According to r2SCAN, (110) cleavage of AlP (F4̄3m, no. 216) (remark: this method missed its lab check; leaves out plastic flow and lattice trapping) has a minimum Griffith mode-I fracture toughness over crack-front directions of 0.52 MPa m^0.5 and a Griffith fracture toughness K_Ic (max. over crack front orientations) of 0.56 MPa m^0.5.